Computed values

NbWCN (space group Pmm2, orthorhombic), under +4.5% shear between [010] and [001] by PW91 => density of states within about 0.2 eV of the Fermi level 0.114 states/eV per atom
CrTi2N3 (space group P-3m1) by GGA-PBE => density 5.633 g/cm³, mean distance to the nearest neighbour 2.097 Å, lattice constant a 2.999 Å, lattice constant c 7.181 Å, mean distance from the Cr site to its 6 nearest neighbours 2.074 Å
ZnGeN2 (space group R-3m, rhombohedral), +1.5% (10-10) biaxial strain by GGA-PBEsol => mean electron mass 0.38 m_e
ordered Sn1.5Si1.5P4 (space group P-6, hexagonal) by PET-OMat-S (machine-learned potential) => volume 26 Å³/atom
SrAl2HfO6 (space group P4/mmm, tetragonal) by GGA-PBE => lowest optical phonon at the zone centre (negative if imaginary) -217.2 cm⁻¹, mean electronic relative permittivity 4.892, long-wavelength refractive index (mean over directions) 2.212, birefringence (extraordinary less ordinary index) -0.179
Bi3SbS3Te3, sheet, -2% biaxial strain in its plane by GGA-PBE => mean electron mass 0.12 m_e
W2TeS6O3 (space group Cmmm, orthorhombic) by PET-OMat-S (machine-learned potential) => volume 23 Å³/atom
zinc-blende GaN, -1.2% (110) biaxial strain by GGA-PBEsol => calculated band gap 1.8 eV; vs experimental value: unstrained GaN (zincblende, F-43m): band gap = 3.3 eV (direct)